Simulation summary

At the r2SCAN meta-GGA level, Sr₃TbRhO₆ [R3̄c] shows a √⟨u_c²⟩ of O at 298 K of 0.074 Å and a √⟨u_⊥c²⟩ of O at 298 K of 0.085 Å.
According to r2SCAN+rVV10, ZnSnSbP [I212121] (at 600 K) has a frequency at which the normalised accumulated lattice thermal conductivity for 100 nm crystallites reaches 50% of 49 cm^-1 and a frequency at which the normalised accumulated lattice thermal conductivity for 100 nm crystallites reaches 90% of 99 cm^-1.
At the DFT (PBEsol) level, Nb3P [P42/n] shows an electrical resistivity at 300 K of 150.0 μΩ cm.
At the r2SCAN + SOC level, electron carriers in AgZnPS₄ [Pna2₁] shows a S at carrier concentration 1e+18 cm⁻³ and T = 600 K of -678 uV/K, a S at carrier concentration 1e+19 cm⁻³ and T = 600 K of -480 uV/K, a S at carrier concentration 1e+20 cm⁻³ and T = 600 K of -286 uV/K and a S at carrier concentration 1e+21 cm⁻³ and T = 600 K of -114 uV/K.